Relaxed structures from a DFT study of Sr on Al's site in ScAl7N8 (Cm)

They can include metastable forms and reference structures, such as a clean host or a free molecule. Learned potentials proposed many of the starting structures, and made any amorphous part.

A periodic cell (Al27N32Sc4Sr, charge +2, net moment 3 μB), relaxed in HSE06:
64
Lattice="-5.0116 6.3218 5.4805 5.0116 6.3218 -5.4805 -5.0257 6.3218 -5.484" pbc="T T T"
Al 0.009 11.053 -8.158
N -0.646 9.456 -7.403
Al -2.527 9.467 -7.312
Al -2.464 12.642 -7.293
N -0.555 12.642 -7.274
Sc -4.953 6.32 -5.461
N 2.412 6.32 -5.464
Al -4.975 9.462 -5.469
N -3.059 9.501 -5.469
Sc -0.02 9.546 -5.464
N 2.045 9.451 -5.462
N -3.026 12.642 -5.487
Al -4.975 15.823 -5.469
N -3.059 15.784 -5.469
N -5.629 10.949 -4.568
Al -2.487 11.091 -4.559
Al -2.487 14.193 -4.559
N -5.629 14.335 -4.568
N -5.523 7.984 -4.464
Al -2.543 7.957 -4.475
Al 2.653 7.992 -4.472
N -0.615 11.185 -4.487
N -5.523 17.3 -4.464
N -0.713 8.082 -4.307
Al -4.973 10.944 -2.857
Al -4.973 14.341 -2.857
N -3.122 4.714 -2.667
Al 0.043 4.673 -2.66
N 1.946 4.747 -2.717
Al -5.002 7.91 -2.677
N -3.122 7.927 -2.667
N 1.946 7.893 -2.717
Al 0.043 7.967 -2.661
N -3.085 11.059 -2.72
Al 0.015 11.06 -2.744
N -3.085 14.225 -2.72
N -5.707 12.642 -2.335
N -0.633 6.32 -2.023
N -5.657 9.507 -1.922
Al -7.598 12.642 -1.923
Al -2.396 12.642 -1.94
N -0.544 12.642 -1.914
Al -2.446 3.15 -1.801
N -0.538 3.116 -1.774
Al -2.548 6.32 -1.846
Al -7.538 9.495 -1.831
Al -2.445 9.491 -1.801
N -0.537 9.524 -1.774
Sr -5.007 12.643 -0.087
Al -4.987 6.32 0.039
N -3.022 6.32 0.016
Sc -0.055 6.32 -0.037
Sc -5.032 9.416 0.017
N -2.967 9.512 0.018
N -7.84 12.642 -0.008
Al -2.484 4.717 0.932
Al -2.484 7.923 0.932
N -5.626 7.777 0.994
Al -7.555 11.005 1.006
Al -2.359 10.97 1.009
N -5.725 10.88 1.174
N -3.111 4.723 2.731
Al -4.997 7.902 2.736
N -3.111 7.917 2.731

A periodic cell (Al27N32Sc4Sr, charge +1, net moment 2 μB), relaxed in HSE06:
64
Lattice="-5.0116 6.3218 5.4805 5.0116 6.3218 -5.4805 -5.0257 6.3218 -5.484" pbc="T T T"
Al 0.017 11.055 -8.16
N -0.653 9.463 -7.405
Al -2.536 9.476 -7.312
Al -2.47 12.642 -7.293
N -0.556 12.642 -7.274
Al -2.536 15.809 -7.312
Sc -4.943 6.32 -5.457
N 2.408 6.32 -5.466
Al -4.981 9.458 -5.473
N -3.067 9.501 -5.47
Sc -0.024 9.544 -5.453
N 2.05 9.453 -5.465
N -3.005 12.642 -5.479
Al -4.981 15.827 -5.473
N -3.067 15.783 -5.47
N -5.638 10.932 -4.561
Al -2.486 11.085 -4.555
Al -2.486 14.2 -4.555
N -5.638 14.352 -4.561
N -5.531 7.978 -4.463
Al -2.494 7.954 -4.485
Al 2.642 7.989 -4.471
N -0.62 11.191 -4.478
N -5.531 17.306 -4.463
N -0.683 8.086 -4.331
Al -4.982 10.934 -2.857
Al -4.982 14.35 -2.857
N -3.11 4.72 -2.675
Al 0.015 4.711 -2.675
N 1.939 4.753 -2.716
Al -4.994 7.907 -2.68
N -3.11 7.92 -2.675
Al 0.015 7.929 -2.675
N 1.939 7.888 -2.716
N -3.091 11.059 -2.716
Al 0.008 11.051 -2.742
N -3.091 14.225 -2.716
N -5.713 12.642 -2.366
N -0.619 6.32 -1.928
N -5.665 9.499 -1.925
Al -7.604 12.642 -1.933
Al -2.394 12.642 -1.937
N -0.543 12.642 -1.911
N -0.539 3.118 -1.772
Al -2.441 3.155 -1.801
Al -2.51 6.32 -1.832
Al -2.441 9.485 -1.801
N -0.539 9.523 -1.772
Sr -5.017 12.641 -0.128
Al -4.994 6.32 0.043
N -3.039 6.32 0.025
Sc -0.037 6.32 0.005
Sc -5.035 9.419 0.027
N -2.962 9.509 0.016
N -7.842 12.642 -0.03
Al -2.486 4.716 0.929
Al -2.486 7.924 0.929
N -5.632 7.772 1.002
Al -7.505 11.009 0.995
Al -2.37 10.973 1.009
N -5.694 10.877 1.149
N -3.117 4.719 2.727
Al -5.003 7.911 2.739
N -3.117 7.922 2.727

A periodic cell (Al27N32Sc4Sr, charge -1), relaxed in HSE06:
64
Lattice="-5.0116 6.3218 5.4805 5.0116 6.3218 -5.4805 -5.0257 6.3218 -5.484" pbc="T T T"
Al 0.022 11.034 -8.162
N -0.65 9.451 -7.411
Al -2.528 9.475 -7.328
Al -2.475 12.642 -7.304
N -0.558 12.642 -7.289
Al -2.527 15.809 -7.328
Sr 0.055 6.321 -5.481
N 2.479 6.32 -5.471
N 2.052 9.44 -5.466
Al -4.971 9.461 -5.466
N -3.063 9.509 -5.488
Sc -0.028 9.52 -5.462
N -2.997 12.642 -5.485
Al -4.971 15.823 -5.466
N -3.063 15.775 -5.488
N -5.622 10.925 -4.577
Al -2.481 11.08 -4.551
Al -2.481 14.205 -4.551
N -5.622 14.36 -4.577
Al -2.547 7.934 -4.498
Al 2.667 7.933 -4.513
N -0.608 11.185 -4.514
N -5.5 8.015 -4.443
N -5.5 17.269 -4.442
N -0.743 8.126 -4.301
Al -5.025 11.034 -2.826
Al 0.026 11.066 -2.766
Al -5.025 14.25 -2.826
N -3.109 4.72 -2.654
Al 0.006 4.693 -2.671
N 1.934 4.755 -2.733
Al -4.989 7.928 -2.682
N -3.109 7.92 -2.654
Al 0.006 7.948 -2.67
N 1.934 7.886 -2.733
N -3.089 11.06 -2.731
N -3.089 14.224 -2.731
N -5.692 12.642 -2.231
N -0.537 12.642 -1.998
N -0.61 6.32 -1.928
N -5.662 9.511 -1.93
Al -7.519 12.642 -1.906
Al -2.398 12.642 -1.881
Al -2.445 3.138 -1.809
N -0.537 3.098 -1.771
Al -2.504 6.32 -1.83
Al -2.445 9.503 -1.809
N -0.537 9.543 -1.771
Al -4.985 6.32 0.024
N -3.028 6.32 0.026
Sc -0.035 6.32 0.02
Sc -5.039 9.442 0.019
N -2.959 9.522 0.014
N -7.944 12.642 -0.008
Sc -0.089 12.642 -0.005
Al -2.464 4.704 0.932
Al -2.464 7.936 0.932
N -5.619 7.778 0.967
Al -7.559 11.029 0.982
Al -2.345 11.03 0.967
N -5.755 10.837 1.179
N -3.106 4.715 2.721
Al -4.986 7.897 2.714
N -3.106 7.925 2.721

A periodic cell (Al27N32Sc4Sr, net moment 1 μB), relaxed in HSE06 with forces of up to 0.26 eV/Å left:
64
Lattice="-5.0116 6.3218 5.4805 5.0116 6.3218 -5.4805 -5.0257 6.3218 -5.484" pbc="T T T"
Al 0.024 11.042 -8.155
N -0.647 9.451 -7.389
Al -2.53 9.484 -7.315
Al -2.469 12.642 -7.297
N -0.554 12.642 -7.278
Al -2.53 15.8 -7.315
N 2.445 6.32 -5.46
Sc 4.912 6.32 -5.456
N 2.058 9.447 -5.462
Al -4.972 9.464 -5.464
N -3.062 9.51 -5.472
N -2.989 12.642 -5.475
Al -4.972 15.82 -5.464
N -3.062 15.774 -5.472
Sc -0.019 9.524 -5.441
N -5.63 10.947 -4.558
N -5.63 14.336 -4.558
Al -2.532 7.933 -4.493
Al 2.651 7.932 -4.502
Al -2.475 11.083 -4.544
N -0.609 11.183 -4.494
Al -2.475 14.201 -4.543
N -5.511 8.026 -4.433
N -5.511 17.258 -4.433
N -0.713 8.076 -4.329
Al -4.98 10.945 -2.85
Al -4.98 14.339 -2.85
Al 0.022 11.054 -2.753
N -3.106 4.719 -2.658
Al 0.013 4.712 -2.683
N 1.939 4.754 -2.719
Al -4.988 7.921 -2.674
N -3.106 7.921 -2.658
Al 0.014 7.929 -2.683
N 1.939 7.886 -2.719
N -3.086 11.067 -2.709
N -3.086 14.217 -2.709
N -5.736 12.642 -2.347
N -0.511 12.642 -1.974
N -0.615 6.32 -1.924
N -5.659 9.511 -1.908
Al -7.646 12.642 -1.9
Al -2.37 12.642 -1.862
Al -2.435 3.149 -1.799
N -0.53 3.116 -1.771
Al -2.506 6.32 -1.828
Al -2.435 9.491 -1.799
N -0.53 9.524 -1.771
Sr -4.997 12.642 -0.108
Al -4.989 6.32 0.037
N -3.035 6.32 0.028
Sc -0.019 6.32 0.001
Sc -5.03 9.438 0.04
N -2.954 9.516 0.018
N -7.933 12.642 -0.017
Al -2.479 4.708 0.929
Al -2.479 7.932 0.929
N -5.62 7.779 0.987
Al -7.543 11.028 0.988
Al -2.361 11.03 0.978
N -5.725 10.886 1.151
N -3.104 4.71 2.725
Al -4.99 7.908 2.728
N -3.104 7.93 2.725

A periodic cell (Al27N32Sc4Sr, charge +3, net moment 2 μB), relaxed in DD-RSH-CAM with forces of up to 0.11 eV/Å left:
64
Lattice="-5.0116 6.3218 5.4805 5.0116 6.3218 -5.4805 -5.0257 6.3218 -5.484" pbc="T T T"
Al 0.02 11.054 -8.055
N -0.645 9.515 -7.361
Al -2.486 9.428 -7.293
Al -2.438 12.681 -7.269
Al -2.517 15.788 -7.325
N -0.554 12.609 -7.249
Sc 4.78 6.382 -5.515
N -3.085 9.507 -5.491
N -3.007 12.637 -5.472
Al -4.979 15.742 -5.462
N -3.023 6.324 -5.419
N 2.451 6.283 -5.419
Al -4.992 9.435 -5.404
Sc 0.013 9.468 -5.426
N 2.088 9.457 -5.443
Sc -5.071 12.676 -5.383
N -2.996 15.789 -5.448
Sr 0.026 6.058 -4.701
Al -2.426 11.067 -4.565
Al -2.559 7.938 -4.475
Al 2.642 7.943 -4.486
N -5.597 10.947 -4.496
N -0.559 11.172 -4.515
Al -2.462 14.181 -4.525
N -5.652 14.355 -4.475
N -5.527 8.018 -4.409
N -5.316 17.261 -4.428
N -0.737 8.072 -4.262
Al -4.846 10.666 -2.858
N -3.009 10.978 -2.756
Al 0.021 11.069 -2.755
Al -4.96 14.423 -2.779
N -3.076 4.707 -2.654
N 1.967 4.742 -2.746
Al -4.951 7.796 -2.677
N 1.91 7.877 -2.715
N -3.094 14.208 -2.708
N -3.081 7.881 -2.638
Al 0.017 7.997 -2.611
Al 0.253 4.666 -2.143
N -0.566 6.263 -1.95
N -0.573 12.655 -2.02
N -5.644 9.303 -1.905
Al -2.464 12.596 -1.85
Al -2.454 3.131 -1.782
N -0.55 3.1 -1.786
Al -2.487 6.296 -1.808
Al -2.423 9.457 -1.786
Al -7.74 12.671 -1.8
N -5.813 12.988 -1.842
N -0.528 9.532 -1.721
N -5.285 11.897 -1.534
N -2.987 6.319 0.044
Sc -5.091 9.5 -0.045
N -3.008 9.534 0.044
Al -4.951 6.325 0.05
N -5.59 7.866 0.94
Al -2.464 4.713 0.977
Al -2.513 7.929 0.967
Al -2.26 10.987 0.972
Al -8.253 11.064 0.977
Al -4.996 7.892 2.701
N -3.076 4.733 2.782
N -3.13 7.925 2.752

A periodic cell (Al27N32Sc4Sr, charge +2, net moment 3 μB), relaxed in DD-RSH-CAM:
64
Lattice="-5.0116 6.3218 5.4805 5.0116 6.3218 -5.4805 -5.0257 6.3218 -5.484" pbc="T T T"
Al 0.008 11.064 -8.152
N -0.652 9.474 -7.403
Al -2.527 9.472 -7.313
Al -2.461 12.657 -7.293
N -0.554 12.658 -7.278
Al -2.54 15.814 -7.319
Sc -4.949 6.333 -5.473
N 2.39 6.322 -5.467
Al -4.983 9.466 -5.47
N -3.068 9.495 -5.477
Sc -0.016 9.541 -5.456
N 2.056 9.462 -5.464
N -3.003 12.641 -5.484
Al -4.989 15.82 -5.478
N -3.067 15.777 -5.469
N -5.631 10.947 -4.567
Al -2.483 11.083 -4.562
Al -2.492 14.192 -4.557
N -5.54 7.985 -4.478
Al -2.482 7.958 -4.486
Al 2.637 8 -4.471
N -0.619 11.19 -4.485
N -5.636 14.356 -4.55
N -5.505 17.314 -4.468
N -0.665 8.045 -4.358
Al -4.973 10.944 -2.869
Al -4.978 14.36 -2.848
N -3.123 4.723 -2.662
N 1.943 4.759 -2.729
Al -4.993 7.91 -2.705
N -3.109 7.927 -2.683
Al 0.021 7.94 -2.688
N 1.94 7.895 -2.718
N -3.09 11.061 -2.723
Al 0.011 11.059 -2.749
N -3.089 14.232 -2.719
Al 0.054 4.725 -2.584
N -5.699 12.647 -2.323
N -0.619 6.328 -1.946
N -5.66 9.508 -1.931
Al -7.596 12.64 -1.929
Al -2.402 12.645 -1.948
N -0.552 12.646 -1.92
N -0.544 3.124 -1.796
Al -2.451 3.156 -1.795
Al -2.518 6.33 -1.832
Al -2.43 9.493 -1.816
N -0.535 9.523 -1.78
Sr -5.033 12.553 -0.066
Al -4.994 6.315 0.041
N -3.036 6.332 0.024
Sc -0.035 6.336 0.003
Sc -4.997 9.367 -0.031
N -2.958 9.521 0.014
N -7.83 12.622 -0.016
Al -2.481 4.724 0.927
Al -2.477 7.925 0.937
N -5.629 7.792 0.993
Al -7.635 11.003 1.003
Al -2.335 10.974 1.008
N -5.772 10.793 1.24
N -3.112 4.725 2.727
Al -4.996 7.9 2.734
N -3.114 7.918 2.733

A periodic cell (Al27N32Sc4Sr, charge +1, net moment 2 μB), relaxed in DD-RSH-CAM:
64
Lattice="-5.0116 6.3218 5.4805 5.0116 6.3218 -5.4805 -5.0257 6.3218 -5.484" pbc="T T T"
Al 0.018 11.054 -8.165
N -0.654 9.463 -7.407
Al -2.537 9.474 -7.312
Al -2.467 12.642 -7.297
N -0.555 12.642 -7.276
Al -2.536 15.81 -7.312
Sc -4.938 6.32 -5.456
N 2.396 6.32 -5.464
Al -4.983 9.458 -5.471
N -3.068 9.502 -5.47
Sc -0.023 9.547 -5.454
N 2.051 9.456 -5.462
N -3 12.642 -5.483
Al -4.984 15.826 -5.471
N -3.069 15.783 -5.47
N -5.634 10.935 -4.56
Al -2.484 11.086 -4.558
Al -2.484 14.198 -4.558
N -5.634 14.349 -4.56
N -5.535 7.978 -4.464
Al -2.491 7.957 -4.483
Al 2.644 7.997 -4.467
N -0.62 11.192 -4.478
N -5.535 17.306 -4.464
N -0.685 8.09 -4.33
Al -4.981 10.93 -2.861
Al -4.981 14.354 -2.861
N -3.11 4.719 -2.674
Al 0.011 4.709 -2.677
N 1.937 4.75 -2.716
Al -4.994 7.908 -2.685
N -3.11 7.922 -2.674
Al 0.011 7.931 -2.677
N 1.937 7.89 -2.716
N -3.091 11.059 -2.717
Al 0.008 11.055 -2.742
N -3.091 14.225 -2.717
N -5.714 12.642 -2.358
N -0.622 6.32 -1.932
N -5.665 9.499 -1.927
Al -7.609 12.642 -1.929
Al -2.391 12.642 -1.944
N -0.544 12.642 -1.908
N -0.539 3.116 -1.771
Al -2.439 3.155 -1.799
Al -2.512 6.32 -1.834
Al -2.439 9.486 -1.799
N -0.539 9.525 -1.771
Sr -5.024 12.641 -0.122
Al -4.997 6.32 0.044
N -3.039 6.32 0.025
Sc -0.032 6.32 -0.001
Sc -5.035 9.416 0.026
N -2.961 9.506 0.018
N -7.842 12.642 -0.028
Al -2.48 4.718 0.93
Al -2.48 7.922 0.93
N -5.631 7.771 1.002
Al -7.502 11.005 0.998
Al -2.367 10.965 1.013
N -5.696 10.873 1.151
N -3.117 4.721 2.727
Al -5.003 7.907 2.739
N -3.117 7.919 2.727

A periodic cell (Al27N32Sc4Sr, charge -1), relaxed in DD-RSH-CAM:
64
Lattice="-5.0116 6.3218 5.4805 5.0116 6.3218 -5.4805 -5.0257 6.3218 -5.484" pbc="T T T"
Al 0.022 11.032 -8.165
N -0.651 9.451 -7.41
Al -2.528 9.475 -7.329
Al -2.474 12.642 -7.305
N -0.558 12.642 -7.29
Al -2.528 15.809 -7.329
Sr 0.055 6.321 -5.482
N 2.483 6.32 -5.471
N 2.053 9.441 -5.466
Al -4.972 9.462 -5.464
N -3.064 9.51 -5.487
Sc -0.027 9.522 -5.461
N -2.995 12.642 -5.485
Al -4.972 15.822 -5.464
N -3.064 15.774 -5.487
N -5.621 10.925 -4.576
Al -2.479 11.081 -4.55
Al -2.479 14.203 -4.551
N -5.621 14.359 -4.576
Al -2.543 7.935 -4.497
Al 2.669 7.933 -4.513
N -0.607 11.185 -4.513
N -5.502 8.017 -4.443
N -5.502 17.267 -4.443
N -0.743 8.126 -4.3
Al -5.027 11.034 -2.827
Al 0.026 11.068 -2.766
Al -5.027 14.25 -2.828
N -3.111 4.72 -2.654
Al 0.003 4.693 -2.672
N 1.933 4.755 -2.733
Al -4.989 7.93 -2.685
N -3.111 7.921 -2.654
Al 0.003 7.947 -2.672
N 1.933 7.886 -2.733
N -3.089 11.06 -2.731
N -3.089 14.224 -2.731
N -5.693 12.642 -2.234
N -0.538 12.642 -1.998
N -0.613 6.32 -1.929
N -5.663 9.511 -1.93
Al -7.517 12.642 -1.909
Al -2.396 12.642 -1.881
Al -2.443 3.137 -1.809
N -0.536 3.098 -1.77
Al -2.507 6.32 -1.83
Al -2.443 9.503 -1.809
N -0.536 9.543 -1.77
Al -4.988 6.32 0.027
N -3.029 6.32 0.026
Sc -0.033 6.32 0.019
Sc -5.039 9.441 0.019
N -2.959 9.521 0.014
N -7.945 12.642 -0.008
Sc -0.092 12.642 -0.004
Al -2.462 4.703 0.932
Al -2.462 7.937 0.932
N -5.619 7.777 0.968
Al -7.555 11.028 0.983
Al -2.343 11.029 0.967
N -5.755 10.837 1.18
N -3.106 4.715 2.72
Al -4.985 7.894 2.714
N -3.106 7.926 2.72

A periodic cell (Al27N32Sc4Sr, net moment 1 μB), relaxed in DD-RSH-CAM:
64
Lattice="-5.0116 6.3218 5.4805 5.0116 6.3218 -5.4805 -5.0257 6.3218 -5.484" pbc="T T T"
Al 0.026 11.041 -8.157
N -0.648 9.452 -7.392
Al -2.532 9.482 -7.317
Al -2.466 12.642 -7.301
N -0.553 12.642 -7.28
Al -2.532 15.802 -7.317
N 2.456 6.32 -5.461
Sc 4.91 6.32 -5.451
N 2.059 9.449 -5.458
Al -4.974 9.466 -5.462
N -3.063 9.511 -5.473
N -2.986 12.642 -5.479
Al -4.974 15.818 -5.462
N -3.063 15.773 -5.472
Sc -0.017 9.526 -5.445
N -5.626 10.949 -4.556
N -5.626 14.335 -4.556
Al -2.529 7.936 -4.492
Al 2.655 7.933 -4.503
Al -2.473 11.086 -4.547
N -0.609 11.183 -4.494
Al -2.473 14.198 -4.547
N -5.511 8.029 -4.432
N -5.511 17.255 -4.432
N -0.717 8.082 -4.325
Al -4.979 10.94 -2.852
Al -4.979 14.344 -2.852
Al 0.019 11.057 -2.754
N -3.106 4.718 -2.659
Al 0.01 4.709 -2.683
N 1.938 4.753 -2.721
Al -4.986 7.921 -2.677
N -3.106 7.922 -2.659
Al 0.01 7.931 -2.683
N 1.938 7.887 -2.721
N -3.086 11.064 -2.712
N -3.086 14.22 -2.712
N -5.737 12.642 -2.337
N -0.515 12.642 -1.973
N -0.619 6.32 -1.928
N -5.66 9.51 -1.911
Al -7.652 12.642 -1.895
Al -2.373 12.642 -1.864
Al -2.436 3.15 -1.795
N -0.533 3.113 -1.77
Al -2.508 6.32 -1.827
Al -2.436 9.49 -1.795
N -0.533 9.527 -1.77
Sr -4.993 12.642 -0.114
Al -4.991 6.32 0.039
N -3.034 6.32 0.031
Sc -0.016 6.32 -0.002
Sc -5.029 9.436 0.036
N -2.952 9.513 0.022
N -7.937 12.642 -0.015
Al -2.473 4.709 0.932
Al -2.473 7.931 0.933
N -5.62 7.779 0.986
Al -7.541 11.026 0.989
Al -2.357 11.028 0.978
N -5.728 10.88 1.156
N -3.108 4.714 2.726
Al -4.992 7.905 2.727
N -3.108 7.926 2.726
